Computed values

Task: estimate the TASK on r2SCAN+rVV10 geometries result for 2H-WS2:Sb (P63/mmc, 6.25% S-site substitution, [Sb] = 2.3×10²¹ cm⁻³) (ordered uncharged dopants in a bulk layered crystal, r2SCAN+rVV10-optimized lattice of the undoped material, spin-orbit effects ignored) (remark: not checked against measurements; its carriers are neither clearly free nor bound).
Answer: calculated change in the band gap on doping (between the host-like band edges) -0.202 eV

Task: estimate the LAK on r2SCAN geometries result for InAs (F-43m) with P on 3.12% of the As sites (5.6×10²⁰ cm⁻³) (periodic array of neutral dopants, at the undoped r2SCAN+rVV10 lattice, no spin-orbit coupling) (remark: the same calculation in HSE06 missed its lab check).
Answer: calculated change in the band gap on doping (between the host-like band edges) 0.009 eV

Q: What does TASK on r2SCAN geometries give for cubic SrTiO3 (Pm-3m) with Sn at 12.5% of the Ti positions and a dopant density of 2.1 × 10²¹ /cm³ (without spin-orbit coupling, periodic arrangement of neutral dopant atoms, undoped bulk r2SCAN cell dimensions) (remark: the same calculation in HSE06 missed its lab check; forms that distort the whole host were lower)?
A: The calculated change in the band gap on doping (between the host-like band edges) is 0.112 eV.

Q: What does LAK on r2SCAN geometries give for InSb (F-43m) with Be on 6.25% of the In sites (9.0×10²⁰ cm⁻³) (periodic array of neutral dopants, at the undoped r2SCAN+rVV10 lattice, no spin-orbit coupling) (remark: the same calculation in HSE06 missed its lab check)?
A: The calculated change in the band gap on doping (between the host-like band edges) is 0.025 eV.

Task: estimate the HSE06 on r2SCAN geometries result for Zn2SnO4 (P4122) doped with 3.1×10^21 cm^-3 Ta on Sn sites (25% substitution) (without spin-orbit coupling, periodic arrangement of neutral dopant atoms, undoped bulk r2SCAN cell dimensions) (remark: this method missed its lab check).
Answer: calculated change in the band gap on doping (between the host-like band edges) 0.038 eV

Task: estimate the r²SCAN result for Mg-doped GaSb (F-43m, 2.7×10²⁰ cm⁻³, 1.56% of Ga sites substituted) (without spin-orbit coupling, r2SCAN+rVV10 cell size and shape kept as before doping, periodically spaced neutral dopants) (remark: the same calculation in HSE06 missed its lab check).
Answer: calculated change in the band gap on doping (between the host-like band edges) 0.003 eV

Task: estimate the LAK on r2SCAN geometries result for diamond (Fd-3m) with 0.781% of the C atoms replaced by Sb (1.4×10²¹ cm⁻³) (without spin-orbit coupling, periodic arrangement of neutral dopant atoms, undoped bulk r2SCAN cell dimensions) (remark: the same calculation in HSE06 missed its lab check).
Answer: calculated change in the band gap on doping (between the host-like band edges) -0.201 eV

Q: What does LAK on r2SCAN geometries give for GaSb (F-43m) with Te on 3.12% of the Sb sites (5.5×10²⁰ cm⁻³) (periodic array of neutral dopants, at the undoped r2SCAN+rVV10 lattice, no spin-orbit coupling) (remark: the same calculation in HSE06 missed its lab check)?
A: The calculated change in the band gap on doping (between the host-like band edges) is -0.012 eV.

Q: What does r²SCAN give for cubic SrTiO3 (Pm-3m) with Cl at 4.17% of the O positions and a dopant density of 2.1 × 10²¹ /cm³ (without spin-orbit coupling, periodic arrangement of neutral dopant atoms, undoped bulk r2SCAN cell dimensions) (remark: the same calculation in HSE06 missed its lab check; forms that distort the whole host were lower)?
A: The calculated change in the band gap on doping (between the host-like band edges) is 0.125 eV.

Q: What does TASK on r2SCAN geometries give for P-doped GaAs (F-43m, 3.4×10²⁰ cm⁻³, 1.56% of As sites substituted) (without spin-orbit coupling, periodic arrangement of neutral dopant atoms, undoped bulk r2SCAN cell dimensions) (remark: the same calculation in HSE06 missed its lab check)?
A: The calculated change in the band gap on doping (between the host-like band edges) is 0.007 eV.

Task: estimate the TASK on r2SCAN geometries result for α-Ga2O3 (R-3c) with Al at 3.12% of the Ga positions and a dopant density of 1.3 × 10²¹ /cm³ (without spin-orbit coupling, periodic arrangement of neutral dopant atoms, undoped bulk r2SCAN cell dimensions) (remark: the same calculation in HSE06 missed its lab check).
Answer: calculated change in the band gap on doping (between the host-like band edges) 0.034 eV

Q: What does HSE06 on r2SCAN geometries give for AlAs (F-43m) with Si on 3.12% of the As sites (6.8×10²⁰ cm⁻³) (periodic array of neutral dopants, at the undoped r2SCAN lattice, no spin-orbit coupling) (remark: this method missed its lab check)?
A: The calculated change in the band gap on doping (between the host-like band edges) is -0.143 eV.

Q: What does r2SCAN on r2SCAN+rVV10 geometries give for γ-InSe (R3m) with Cd on 2% of the In sites (3.4×10²⁰ cm⁻³) (bulk layered crystal, periodic array of neutral dopants, site beside 3 Se and 1 In (in its layer's upper half, along z), at the undoped r2SCAN+rVV10 lattice, site symmetry 3m, no spin-orbit coupling) (remark: the same calculation in HSE06 missed its lab check; another form is close in energy, and other methods may prefer it)?
A: The calculated change in the band gap on doping (between the host-like band edges) is -0.009 eV.

Q: What does TASK on r2SCAN geometries give for P-doped GaAs (F-43m, 6.9×10²⁰ cm⁻³, 3.12% of As sites substituted) (without spin-orbit coupling, periodic arrangement of neutral dopant atoms, undoped bulk r2SCAN cell dimensions) (remark: the same calculation in HSE06 missed its lab check)?
A: The calculated change in the band gap on doping (between the host-like band edges) is 0.007 eV.

Q: What does HSE06 on r2SCAN geometries give for ZnTe (F-43m) with I on 6.25% of the Te sites (1.1×10²¹ cm⁻³) (periodic array of neutral dopants, at the undoped r2SCAN+rVV10 lattice, no spin-orbit coupling) (remark: this method missed its lab check)?
A: The calculated change in the band gap on doping (between the host-like band edges) is -0.014 eV.

Q: What does HSE06 on r2SCAN geometries give for Ge-doped BP (F-43m, 6.25% of B sites substituted, 2.7×10²¹ cm⁻³) (without spin-orbit coupling, periodic arrangement of neutral dopant atoms, undoped bulk r2SCAN cell dimensions) (remark: this method missed its lab check)?
A: The calculated change in the band gap on doping (between the host-like band edges) is -0.249 eV.

Task: estimate the r²SCAN result for Mg-doped GaSb (F-43m, 5.5×10²⁰ cm⁻³, 3.12% of Ga sites substituted) (without spin-orbit coupling, r2SCAN+rVV10 cell size and shape kept as before doping, periodically spaced neutral dopants) (remark: the same calculation in HSE06 missed its lab check).
Answer: calculated change in the band gap on doping (between the host-like band edges) 0.024 eV

Task: estimate the LAK on r2SCAN geometries result for Mo-substituted rutile GeO2 (P42/mnm) ([Mo] = 7.5×10²⁰ cm⁻³, 2.08% of Ge sites) (without spin-orbit coupling, periodic arrangement of neutral dopant atoms, undoped bulk r2SCAN cell dimensions) (remark: not checked against measurements; other states lie between the host-like edges).
Answer: calculated change in the band gap on doping (between the host-like band edges) 0.107 eV